Calculated properties

fluorinated wurtzite ZnO(10-10) with 11.9 F/nm², ligand transfer F* + AlCl(CH3)2 → Cl* + AlF(CH3)2, which hands Cl to a top Zn atom (originally bonded to 4 F and 1 O; already with 1 Cl in place of as many F), surface area of 1.34 nm² per cell by r²SCAN+rVV10 (remark: not checked against measurements; the surface is metastable, as it has a lower form) => relative energy of the most stable bound configuration found, referenced to the separated reactants -2.58 eV, ΔE from the most strongly bound state found to the isolated products 1.92 eV
bixbyite-structure In2O3(111) fluorinated to 3.4 F per nm², ligand transfer F* + SiCl2(CH3)2 → Cl* + SiFCl(CH3)2, which hands Cl to a top In atom (originally bonded to 3 O and 3 F), surface area of 1.78 nm² per cell by HSE06-D3(BJ)//r²SCAN+rVV10 (remark: not checked against measurements) => relative energy of the most stable bound configuration found, referenced to the separated reactants -2.11 eV, ΔE from the most strongly bound state found to the isolated products 0.97 eV
alpha-AlF3 (01-12), 6-fold coordinated site, ligand transfer F* + SiHCl(CH3)2 → Cl* + SiHF(CH3)2, which hands Cl to a top Al atom (originally bonded to 6 F), surface area of 1.92 nm² per cell by RPBE//r²SCAN+rVV10 (remark: not checked against measurements) => relative energy of the most stable bound configuration found, referenced to the separated reactants -0.54 eV, ΔE from the most strongly bound state found to the isolated products 0.62 eV
HfF4(100) facet, ligand transfer F* + BBr3 → Br* + BFBr2, which hands Br to a top Hf atom (originally bonded to 6 F), surface area of 1.52 nm² per cell by rev-vdW-DF2//r²SCAN+rVV10 (remark: not checked against measurements) => relative energy of the most stable bound configuration found, referenced to the separated reactants -0.89 eV, ΔE from the most strongly bound state found to the isolated products 0.52 eV
fluorinated β-Ga2O3(010), with 11.6 F per nm², ligand transfer F* + Hhfac → hfac* + HF, which hands hfac to a top Ga atom (originally bonded to 3 F and 2 O), 1.37 nm² cell by ωB97M-V//r²SCAN+rVV10 (remark: not checked against measurements; the surface is metastable, as it has a lower form) => relative energy of the most stable bound configuration found, referenced to the separated reactants -2.00 eV, ΔE from the most strongly bound state found to the isolated products 0.91 eV